Simulation summary

- AcO6Ra2Sb in R-3: HSE06 hybrid DFT formation energy from the elements -2.55 eV per atom
- Bi2LiY in P4/nmm: r2SCAN meta-GGA formation energy from the elements -0.73 eV per atom
- AlBiO6Y2 in Cmc21: r2SCAN meta-GGA formation energy from the elements -3.06 eV per atom
- HfO2 in Pca21: r2SCAN meta-GGA formation energy from the elements -3.82 eV per atom [observed: HfO2 (phase not stated): formation enthalpy -1140 kJ/mol, or -3.94 eV/atom (298 K)]
- LaLiO4Ti in Ama2: r2SCAN meta-GGA formation energy from the elements -3.26 eV per atom
- Ga2In2LiMn6Sn2 in Amm2: r2SCAN meta-GGA formation energy from the elements -0.13 eV per atom
- Fe2SeS in P-6m2: r2SCAN meta-GGA formation energy from the elements -0.34 eV per atom
- CoNiV in Imm2: r2SCAN meta-GGA formation energy from the elements -0.08 eV per atom
- ClO2SrTl in C2/m: r2SCAN meta-GGA formation energy from the elements -1.89 eV per atom
- GdOs2 in P63/mmc: DFT (PBE) formation energy from the elements -0.24 eV per atom
- HMnO2 in Pc: r²SCAN+U formation energy from the elements -1.67 eV per atom [observed: HMnO2 (monoclinic, P21/c): formation enthalpy -577 kJ/mol (298 K)]
- MgFe2CrO6 in Ima2: r2SCAN meta-GGA formation energy from the elements -2.04 eV per atom
- HNiO2 in Cmc21: HSE06 hybrid DFT formation energy from the elements -1.06 eV per atom [observed: HNiO2 (phase not stated): formation enthalpy -391.2 kJ/mol (298 K)]
- AgS2Sb in Fdd2: HSE06+D3 formation energy from the elements -0.24 eV per atom [observed: AgS2Sb (phase not stated): formation enthalpy -0.267 eV/atom (298 K, EMF)]
- Cl4O3S2 in P-1, NSP calculation: r²SCAN+D4 formation energy from the elements -0.71 eV per atom
- AgFSeSr in P4/nmm: HSE06 hybrid DFT formation energy from the elements -2.18 eV per atom